* melt-quenched amorphous InGaZnO4 (quench rate 270 K/ps), O atom (bonded to 1 In and 2 Ga; 3.04 Å from the defect) at interstitial H (charge -1; as a hydroxyl; nearest metals Zn at 2.5 Å, Ga at 2.8 Å, In at 2.9 Å, Zn at 3.0 Å and Ga at 3.1 Å): LAK on r2SCAN geometries (remark: such values missed their lab check; a learned potential made the glass; metals trap two of the electrons, and in HSE06 such forms are almost never as stable as charge +1; includes a lasting rearrangement of the glass) ¹⁷O QCC (C_Q) 4.84 MHz